{"compound": "TiSTe", "space_group": "#166", "method": "r2SCAN+D3(BJ)", "lattice constant a [angstrom]": 3.580, "lattice parameter c [angstrom]": 38.08, "volumetric mass density [g/cm3]": 4.892, "mean nearest-neighbour distance [angstrom]": 2.526, "average interlayer spacing [angstrom]": 6.346}
{"compound": "ordered Mg0.25Zn0.75O", "space_group": "#139", "system": "(1 0 0) surface, 4.3 Å slab", "method": "r2SCAN", "E_surf [J m-2]": 0.90}
{"compound": "B2 CoAl", "system": "Li(Co) center, substitution level 1/16", "method": "LDA", "electronic DOS in a window of about ±0.4 eV centered on the Fermi energy [states/eV per atom]": 0.455}
{"compound": "WPd12Sn3", "space_group": "#123", "system": "V(Pd) (q = 0) center (site 3 of 5), simulation box of 32 atoms", "method": "AM05", "electronic DOS in a window of about ±0.4 eV centered on the Fermi energy [states/eV per atom]": 0.534}
{"compound": "Au4Ag3In2", "space_group": "#12", "method": "r2SCAN", "electronic DOS in a window of about ±0.2 eV centered on the Fermi energy [states/eV per atom]": 0.283}
{"compound": "ScTaN2", "space_group": "#194", "method": "r2SCAN", "lattice constant a [angstrom]": 3.064, "lattice parameter c [angstrom]": 10.62, "volumetric mass density [g/cm3]": 9.769, "mean nearest-neighbour distance [angstrom]": 2.209, "minimum atomic pair distance r_min [angstrom]": 2.207, "observed": "a = 3.053, c = 10.569 Å (ScMN2-type (inverse MAX phase), powder X-ray diffraction)"}
{"compound": "SrNiSi", "space_group": "#198", "system": "(0 0 1) surface, 9.4 Å slab", "method": "r2SCAN", "electronic DOS in a window of about ±0.2 eV centered on the Fermi energy [states/eV per atom]": 0.622}
{"compound": "Ti3Mo2Ni", "space_group": "#123", "system": "V(Mo) (q = 0) center, simulation box of 24 atoms", "method": "r2SCAN-L", "electronic DOS in a window of about ±0.4 eV centered on the Fermi energy [states/eV per atom]": 1.104}
{"compound": "Cu3Sn", "space_group": "#194", "system": "Ni(Cu) center, substitution level 1/18", "method": "HSE06", "electronic DOS in a window of about ±0.4 eV centered on the Fermi energy [states/eV per atom]": 0.234}
{"compound": "La2YSn", "space_group": "P4/mmm", "system": "Pb substituting for Sn, 12.5% Pb", "method": "r2SCAN+SOC", "electronic DOS in a window of about ±0.4 eV centered on the Fermi energy [states/eV per atom]": 1.161}
{"compound": "Cu2Au2InSb", "space_group": "#44", "method": "TASK", "electronic DOS in a window of about ±0.4 eV centered on the Fermi energy [states/eV per atom]": 0.260}
{"compound": "FeRu3Co2Ni2", "space_group": "Fmm2", "method": "PBEsol", "electronic DOS in a window of about ±0.4 eV centered on the Fermi energy [states/eV per atom]": 1.336, "near-EF spin polarization [%]": -2.21, "maximum atom-resolved spin moment [μ_B]": 2.336, "mixing energy relative to Ru2CoNi and Fe2CoNi in the Pmmm structure [meV atom⁻¹]": 4.840}